| compound | symmetry | functional | remark | result |
|---|---|---|---|---|
| CdSnTe2 | R-3m, #166 | r²SCAN+rVV10 | - | formation energy -0.3 eV/atom |
| Al2PAs | Pmn21 | PET-OMAD-S (machine-learned potential) | - | shear modulus (Hill average) 38.83 GPa; Young's modulus (Hill average) 99.41 GPa; Poisson's ratio (Hill average) 0.280; Vickers hardness (empirical estimate) 5.864 GPa; longitudinal speed of sound in a polycrystal 6.435 km/s; transverse speed of sound in a polycrystal 3.557 km/s |
| Rb2FeBr4 | I4/mmm | r2SCAN meta-GGA | not the ground state | formation energy -1.6 eV/atom |
| Mg2TiO4 (magnesium orthotitanate) | C2/m, #12 | TM | - | volume 12 Å³/atom |